DFT results

r²SCAN+rVV10 predicts that a Ga atom (in C2H6Ga; bonded to 2 C, and to 2 O of the surface) of the adsorbed product of the step O-H* + GaMe3 → O-GaMe2* + CH4 on hydroxylated monoclinic ZrO₂(-111) surface (4.5 bridging OH/nm²) (areal coverage of 0.75 per square nanometer) (remark: the product may have lower forms) has a length of the shortest gallium–carbon bond of 1.97 Å, a longest Ga–C bond length of 1.98 Å, a minimum adsorbate–substrate bond length d(Ga–O) of 1.86 Å, a d_max(Ga–O_surf) of 2.00 Å and a height above the topmost non-hydrogen atom of the adsorbate-free surface of 0.9 Å.